Within r2SCAN+rVV10, ZnCd$_{2}$Te$_{3}$ (No. 9) (evaluated at temperature T = 300 K) is found to have an ω at 50% κ$_{ph}$ accumulation (100 nm grains) of 31 cm-1 and an ω at 90% κ$_{ph}$ accumulation (100 nm grains) of 89 cm-1. AlBiCa$_{2}$O$_{6}$ (No. 14) (evaluated at temperature T = 300 K) was studied in r2SCAN meta-GGA, where its ω at 50% κ$_{ph}$ accumulation (100 nm grains) equals 83 cm-1 and its ω at 90% κ$_{ph}$ accumulation (100 nm grains) equals 269 cm-1. ZnCu$_{2}$GeTe$_{2}$S$_{2}$ (No. 42) (evaluated at temperature T = 300 K) was studied in r2SCAN meta-GGA, where its ω at 50% κ$_{ph}$ accumulation (100 nm grains) equals 46 cm-1 and its ω at 90% κ$_{ph}$ accumulation (100 nm grains) equals 83 cm-1. ZrRhBi (F-43m) (at 300 K) was studied in r2SCAN meta-GGA, where its ω at 50% κ$_{ph}$ accumulation (100 nm grains) equals 69 cm-1 and its ω at 90% κ$_{ph}$ accumulation (100 nm grains) equals 148 cm-1. Within r2SCAN+U, Fe$_{2}$GdBaO$_{5}$ (No. 51) (evaluated at temperature T = 300 K) is found to have an ω at 50% κ$_{ph}$ accumulation (100 nm grains) of 72 cm-1 and an ω at 90% κ$_{ph}$ accumulation (100 nm grains) of 319 cm-1. Within r2SCAN+rVV10, ordered Cd$_{0.2}$Zn$_{0.8}$Te$_{0.8}$Se$_{0.2}$ (No. 44) (evaluated at temperature T = 300 K) is found to have an ω at 50% κ$_{ph}$ accumulation (100 nm grains) of 46 cm-1 and an ω at 90% κ$_{ph}$ accumulation (100 nm grains) of 96 cm-1. Cu$_{2}$Ge$_{3}$O$_{8}$ (No. 12) (evaluated at temperature T = 600 K) was studied in r2SCAN meta-GGA, where its ω at 50% κ$_{ph}$ accumulation (100 nm grains) equals 85 cm-1 and its ω at 90% κ$_{ph}$ accumulation (100 nm grains) equals 320 cm-1. CaAsP (No. 6) (evaluated at temperature T = 300 K) was studied in r2SCAN meta-GGA, where its ω at 50% κ$_{ph}$ accumulation (100 nm grains) equals 82 cm-1 and its ω at 90% κ$_{ph}$ accumulation (100 nm grains) equals 170 cm-1. BaY2Te4 (Pnma) (at 300 K) was studied in r2SCAN+rVV10, where its ω at 50% κ$_{ph}$ accumulation (100 nm grains) equals 44 cm-1 and its ω at 90% κ$_{ph}$ accumulation (100 nm grains) equals 94 cm-1. AlNiDy$_{3}$S$_{7}$ (No. 173) (evaluated at temperature T = 600 K) was studied in r2SCAN meta-GGA, where its ω at 50% κ$_{ph}$ accumulation (100 nm grains) equals 39 cm-1 and its ω at 90% κ$_{ph}$ accumulation (100 nm grains) equals 100 cm-1. MnBa$_{2}$TeO$_{6}$ (No. 225) (evaluated at temperature T = 600 K) was studied in r2SCAN+U, where its ω at 50% κ$_{ph}$ accumulation (100 nm grains) equals 80 cm-1 and its ω at 90% κ$_{ph}$ accumulation (100 nm grains) equals 233 cm-1. ZnMg$_{6}$CaO$_{8}$ (No. 123) (evaluated at temperature T = 300 K) was studied in r2SCAN meta-GGA, where its ω at 50% κ$_{ph}$ accumulation (100 nm grains) equals 137 cm-1 and its ω at 90% κ$_{ph}$ accumulation (100 nm grains) equals 374 cm-1. Within r2SCAN meta-GGA, MnSiN2 (Pna21) (at 600 K) is found to have an ω at 50% κ$_{ph}$ accumulation (100 nm grains) of 101 cm-1 and an ω at 90% κ$_{ph}$ accumulation (100 nm grains) of 370 cm-1. Within r2SCAN meta-GGA, Cu2GaAlS4 (I-42m) (at 600 K) is found to have an ω at 50% κ$_{ph}$ accumulation (100 nm grains) of 52 cm-1 and an ω at 90% κ$_{ph}$ accumulation (100 nm grains) of 123 cm-1. MgS (No. 160) (evaluated at temperature T = 300 K) was studied in r2SCAN meta-GGA, where its ω at 50% κ$_{ph}$ accumulation (100 nm grains) equals 119 cm-1 and its ω at 90% κ$_{ph}$ accumulation (100 nm grains) equals 221 cm-1. MgZn2S3 (Imm2) (at 300 K) was studied in r2SCAN meta-GGA, where its ω at 50% κ$_{ph}$ accumulation (100 nm grains) equals 67 cm-1 and its ω at 90% κ$_{ph}$ accumulation (100 nm grains) equals 142 cm-1. BeZn$_{3}$O$_{4}$ (No. 121) (evaluated at temperature T = 300 K) was studied in r2SCAN meta-GGA, where its ω at 50% κ$_{ph}$ accumulation (100 nm grains) equals 95 cm-1 and its ω at 90% κ$_{ph}$ accumulation (100 nm grains) equals 183 cm-1. Within r2SCAN+rVV10, CsGdCdSe3 (Cmcm) (at 300 K) is found to have an ω at 50% κ$_{ph}$ accumulation (100 nm grains) of 44 cm-1 and an ω at 90% κ$_{ph}$ accumulation (100 nm grains) of 127 cm-1. stannite CuZn2GaSe4 (I-42m) (at 300 K) was studied in r2SCAN meta-GGA, where its ω at 50% κ$_{ph}$ accumulation (100 nm grains) equals 52 cm-1 and its ω at 90% κ$_{ph}$ accumulation (100 nm grains) equals 108 cm-1. CuAlCr4S8 (F-43m) (at 600 K) was studied in r2SCAN meta-GGA, where its ω at 50% κ$_{ph}$ accumulation (100 nm grains) equals 70 cm-1 and its ω at 90% κ$_{ph}$ accumulation (100 nm grains) equals 190 cm-1. GaAgSiSe$_{4}$ (No. 82) (evaluated at temperature T = 600 K) was studied in r2SCAN+rVV10, where its ω at 50% κ$_{ph}$ accumulation (100 nm grains) equals 34 cm-1 and its ω at 90% κ$_{ph}$ accumulation (100 nm grains) equals 106 cm-1. Within r2SCAN meta-GGA, PdGeF6 (P-31c) (at 300 K) is found to have an ω at 50% κ$_{ph}$ accumulation (100 nm grains) of 58 cm-1 and an ω at 90% κ$_{ph}$ accumulation (100 nm grains) of 148 cm-1. Within r2SCAN meta-GGA, CdAl4P4Se (R3m) (at 600 K) is found to have an ω at 50% κ$_{ph}$ accumulation (100 nm grains) of 130 cm-1 and an ω at 90% κ$_{ph}$ accumulation (100 nm grains) of 277 cm-1. Within r2SCAN meta-GGA, Mg2AlCr3S8 (R-3m) (at 600 K) is found to have an ω at 50% κ$_{ph}$ accumulation (100 nm grains) of 88 cm-1 and an ω at 90% κ$_{ph}$ accumulation (100 nm grains) of 232 cm-1. Within r2SCAN meta-GGA, Ca2ScTaO6 (P21/c) (at 600 K) is found to have an ω at 50% κ$_{ph}$ accumulation (100 nm grains) of 82 cm-1 and an ω at 90% κ$_{ph}$ accumulation (100 nm grains) of 293 cm-1. Within r2SCAN meta-GGA, Mg4CdS5 (I-4m2) (at 300 K) is found to have an ω at 50% κ$_{ph}$ accumulation (100 nm grains) of 106 cm-1 and an ω at 90% κ$_{ph}$ accumulation (100 nm grains) of 189 cm-1. Within r2SCAN+U, RhFe$_{2}$Ba$_{3}$O$_{9}$ (No. 186) (evaluated at temperature T = 600 K) is found to have an ω at 50% κ$_{ph}$ accumulation (100 nm grains) of 58 cm-1 and an ω at 90% κ$_{ph}$ accumulation (100 nm grains) of 229 cm-1. Within r2SCAN meta-GGA, RuHfTe (No. 216) (evaluated at temperature T = 600 K) is found to have an ω at 50% κ$_{ph}$ accumulation (100 nm grains) of 91 cm-1 and an ω at 90% κ$_{ph}$ accumulation (100 nm grains) of 155 cm-1. Within r2SCAN meta-GGA, Na$_{4}$GeO$_{4}$ (No. 2) (evaluated at temperature T = 600 K) is found to have an ω at 50% κ$_{ph}$ accumulation (100 nm grains) of 69 cm-1 and an ω at 90% κ$_{ph}$ accumulation (100 nm grains) of 195 cm-1. Y$_{2}$SrO$_{4}$ (No. 227) (evaluated at temperature T = 300 K) was studied in r2SCAN meta-GGA, where its ω at 50% κ$_{ph}$ accumulation (100 nm grains) equals 75 cm-1 and its ω at 90% κ$_{ph}$ accumulation (100 nm grains) equals 196 cm-1. Al$_{3}$K$_{4}$Si$_{3}$O$_{12}$Cl sodalite (evaluated at temperature T = 600 K) was studied in r2SCAN meta-GGA, where its ω at 50% κ$_{ph}$ accumulation (100 nm grains) equals 69 cm-1 and its ω at 90% κ$_{ph}$ accumulation (100 nm grains) equals 484 cm-1. CuMgO2 (I41/amd) (at 300 K) was studied in r2SCAN meta-GGA, where its ω at 50% κ$_{ph}$ accumulation (100 nm grains) equals 136 cm-1 and its ω at 90% κ$_{ph}$ accumulation (100 nm grains) equals 355 cm-1.